compound, symmetry, system, expt., method, remark, surface energy [J/m²]
Pt2Mo-type VNi2, Immm, "(001) surface, 7.5 Å film", -, DFT (PBE), -, 2.94
NiAs-type manganese antimonide (101̄0) surface, P6₃/mmc, 3.5 Å film, -, DFT (PBE), -, 0.72
C1b MnNiSb (110) surface, -, 4.1 Å film, -, DFT (r2SCAN), doubtful: it includes the strain energy of another functional's geometry, 1.29
tetragonal LaVO4, I41/amd, "(100) surface, 3.8 Å film", -, DFT (PBEsol), doubtful: it includes the strain energy of another functional's geometry, 0.52
h-BN-type magnesium oxide (101̄0) surface, -, 15.1 Å film, "MgO (Fm-3m): surface energy 1.2 J/m² (single crystal, solid-vapour)", RPBE, doubtful: it includes the strain energy of another functional's geometry, 0.94
PtSTe (112̄0) surface, P3m1, 5.8 Å film, -, PET-MAD-S 1.6 (machine-learned potential), -, 0.89
rutile-type magnesium fluoride (100) surface, -, 9.4 Å film, -, SevenNet-0 (machine-learned potential), -, 0.67
CNNbTa (112̄0) surface, R3̄m, 4.7 Å film, -, PET-OMAD-S (machine-learned potential), -, 3.01
hafnium nitride (112̄0) surface, P6₃mc, 5.2 Å film, -, DFT (PBE), doubtful: it includes the strain energy of another functional's geometry, 1.18
CsRbSnBr6, F-43m, "(110) surface, 7.9 Å film", -, DFT (PBE), -, 0.06
cadmium sulfide (101̄0) surface, P6₃/mmc, 13.2 Å film, -, DFT (LDA), -, 0.69
ordered ZnSe₀.₅Te₀.₅ (112̄0) surface, P3m1, 4.1 Å film, -, DFT (LDA), -, 0.35
Cu3Au-type MnPt₃ (111) surface, -, 6.8 Å film, -, WC, doubtful: it includes the strain energy of another functional's geometry, 2.02
Al₅Cd (001) surface, P2/m, 21.6 Å film, -, DFT (LDA), doubtful: it includes the strain energy of another functional's geometry, 0.98
gold monoselenide (010) surface, C2/m, 5.6 Å film, -, DFT (r2SCAN), doubtful: it includes the strain energy of another functional's geometry, 0.83
ZrRuP, Pnma, "(010) surface, 5.8 Å film", -, PET-MAD-S 1.6 (machine-learned potential), -, 2.47
GeBiTe2, R-3m, "(11-20) surface, 8.3 Å film", -, vdW-DF-cx, doubtful: it includes the strain energy of another functional's geometry, 0.48
nickel (111) surface, -, 10.2 Å film, "Ni (Fm-3m): mean surface energy 2.385 J/m² (high temperature, printed temperature unit doubtful)", EAM (force field), -, 1.79
As₂BaZn₂ (010) surface, Pnma, 6.3 Å film, -, PET-OMat-S (machine-learned potential), -, 0.51
NiFe, Cccm, "(001) surface, 3.7 Å film", -, CHGNet 0.3.0 (machine-learned potential), -, 1.82
CoFe₂Rh (001) surface, Cmcm, 4.1 Å film, -, DFT (PBE), -, 1.97
HgSeTe₂Zn₂ (100) surface, Imm2, 4.3 Å film, -, DFT (PBEsol), -, 0.23
MoFeGa, I4mm, "(100) surface, 5.7 Å film", -, DFT (PBEsol), doubtful, 2.67
IGZO (112̄0) surface, R3m, 5.0 Å film, -, SevenNet-0+D3(BJ) (machine-learned potential), -, 1.31
N₃NbTi₂ (001) surface, I4/mmm, 6.4 Å film, -, r2SCAN+rVV10, doubtful: it includes the strain energy of another functional's geometry, 1.83
C54 TiGe2, Fddd, "(100) surface, 3.7 Å film", -, DFT (r2SCAN), doubtful: it includes the strain energy of another functional's geometry, 1.45
CoAuGeSi, Pmn21, "(100) surface, 5.4 Å film", -, DFT (PBEsol), -, 1.39
TiNiSi, P4/nmm, "(100) surface, 7.2 Å film", -, MACE-MPA-0 (machine-learned potential), -, 2.33
ordered Ta₀.₅Nb₀.₅N (100) surface, Imm2, 7.4 Å film, -, WC, doubtful: it includes the strain energy of another functional's geometry, 3.42
CN₂Ti₃ (101̄0) surface, P3̄m1, 10.5 Å film, -, DFT (LDA), doubtful: it includes the strain energy of another functional's geometry, 3.49
MgPbSSe, R3m, "(11-20) surface, 8.1 Å film", -, PET-OMat-S (machine-learned potential), -, 0.29
orthorhombic NiGe, Pnma, "(001) surface, 11.5 Å film", -, DFT (PBE), doubtful: it includes the strain energy of another functional's geometry, 1.42